DFT results

Li$_6$O$_2$(O$_2$) (space group No. 12)
functional: r²SCAN
ΔH$_f$: -1.77 eV per atom

ScVN$_2$ (space group No. 194)
functional: r²SCAN
ΔH$_f$: -1.70 eV per atom

GdIrH$_6$ (space group No. 216)
functional: HSE06
ΔH$_f$: -0.59 eV per atom

Ca$_2$Ga$_2$As$_2$S (space group No. 164)
functional: r²SCAN
ΔH$_f$: -1.26 eV per atom

LaOs$_2$Si$_2$ (space group No. 139)
functional: r²SCAN
ΔH$_f$: -0.76 eV per atom

Ba$_2$TiGeO$_6$ (space group No. 225)
functional: r²SCAN
ΔH$_f$: -2.88 eV per atom

Sc(N$_3$)Cl$_2$ (space group No. 2)
functional: r2SCAN+rVV10
ΔH$_f$: -1.15 eV per atom

strontium hydride bromide (space group No. 129)
functional: rev-vdW-DF2
ΔH$_f$: -1.49 eV per atom

Th3IrPt2Al3 (space group P-62m)
functional: PBEsol
ΔH$_f$: -1.01 eV per atom

CsLiBe$_2$Cl$_6$ (space group No. 1)
functional: r2SCAN+rVV10
ΔH$_f$: -1.97 eV per atom

titanium dibromide (space group No. 194)
functional: optB86b-vdW
ΔH$_f$: -1.18 eV per atom
measured: TiBr2 (P-3m1): formation enthalpy = -402 kJ/mol (298 K)

Au4Zn3Al5 (space group P-43m)
functional: r²SCAN
ΔH$_f$: -0.35 eV per atom